defect complex of an oxygen vacancy and an added selenium atom near the a-SiO2/a-InGaZnO4 heterointerface (model 2), within non-crystalline InGaZnO4, 1.2 Å from interface no. 1 by HSE06 hybrid DFT (remark: one site in one model; the defect moves or rebonds away from this site; a nearby site is lower; a lower structure may be missing; its depth differs with its charge; not checked against measurements) -> binding energy with respect to atomic Se (positive = exothermic binding), q = +2 → +2 1.30 eV, E_bind of Se (isolated-atom reference, positive = stable against loss of the atom), EF at the amorphous InGaZnO4 VBM 1.30 eV, binding energy Eb referenced to an isolated Se atom, positive for a bound state, for the Fermi level at the middle of the amorphous InGaZnO4 band gap 1.30 eV
an O vacancy with added Se near the interface of amorphous Al2O3 on amorphous InGaZnO4, 0.6 Å into the amorphous Al2O3 from interface 1 by HISS (remark: one site in one model; includes a wider rearrangement of the stack; not checked against measurements) -> binding energy with respect to atomic Se (positive = exothermic binding), q = 0 → 0 4.44 eV